Computed values

r²SCAN+rVV10 gives VSbSe (space group #12) an enthalpy of formation of -0.50 eV/atom.